Computed values

In3N2As (I-4m2) by LDA => elastic Debye temperature θ_D 266.2 K
TaAg (P4/mmm) by GGA-PBEsol => elastic Debye temperature θ_D 234.7 K
AgCd₂AlTe₄ (I-42m) by GGA-PBEsol => elastic Debye temperature θ_D 175.2 K
VMo₆Cr (Cmmm) by r²SCAN => elastic Debye temperature θ_D 479.2 K
Y2S3 (P21/m) by SOGGA => elastic Debye temperature θ_D 319.6 K
KGaBr6 (P1), on the lattice of RbGaBr6 by r²SCAN => elastic Debye temperature θ_D 81.74 K
Pt2GeSn (Fdd2) by r²SCAN => elastic Debye temperature θ_D 233.4 K
Rb₂TeO₄ (I4/mmm) by GGA-PBEsol => elastic Debye temperature θ_D 339.3 K